DFT results

r²SCAN+SOC gives Ta4AlC3 MAX phase an average DOS within approximately ±0.4 eV of the Fermi level of 0.312 states/eV per atom.

HISS predicts that B6 Hf1 Zr2 (space group P-31m, #162) has an average DOS within approximately ±0.4 eV of the Fermi level of 0.081 states/eV per atom.

DFT (PBEsol) gives cadmium incorporated on the gold sublattice in Au2 Zr1 (space group I4/mmm, #139) (1/18 substitution) an average DOS within approximately ±0.4 eV of the Fermi level of 0.553 states/eV per atom.

HSE06 hybrid DFT predicts that boron incorporated on the nitrogen sublattice (next to 3 Hf and 3 Zr) in Hf1 N2 Nb1 Zr1 (space group R3m, #160) (x_B = 12.5%) has an average DOS within approximately ±0.4 eV of the Fermi level of 0.279 states/eV per atom.

r2SCAN meta-GGA gives Cu4 In1 Mg1 (space group F-43m, #216) an average DOS within approximately ±0.4 eV of the Fermi level of 0.382 states/eV per atom.

r²SCAN+D3(BJ) gives As1 Hf1 Mo1 (space group P31m, #157) an average DOS within approximately ±0.4 eV of the Fermi level of 0.394 states/eV per atom.

DFT (PBEsol) predicts that C1 Ge1 Si2 (space group Pmn21, #31) has an average DOS within approximately ±0.4 eV of the Fermi level of 0.169 states/eV per atom and an enthalpy of mixing ΔH_mix from the Pmmn end members CSi3 and CGe3 of 3.796 meV/atom.

DFT (PBEsol) predicts that Hf substituting for Sc (next to 3 C) in Sc3GaCN (space group P-3m1) (1 in 18) has an average DOS within approximately ±0.4 eV of the Fermi level of 0.582 states/eV per atom.